First-principles data

With transition-state theory on r2SCAN+rVV10, we obtain for the reaction Zr-O + H2O → Zr-OH + H-O of one molecule with one Zr-O bond in amorphous ZrSiO4 (at one 2.12 Å bond picked as typical, with the attacked Zr bonded to 7 O, and the leaving O to 3 Zr at angles of 109° and 132° to the bond) (remark: not checked against measurements; a learned potential made the glass; other bonds change too; may be several orders of magnitude too high; the search is unsure in glasses with a metal; rough, as the saddle's unstable mode wasn't resolved; the attacked bond doesn't fully break; includes a lasting rearrangement of the glass; no tunnelling or back reaction) a log10 of the rate per bond in s⁻¹ (in equilibrium with the gas at 1 bar, 25 °C) of -26.2.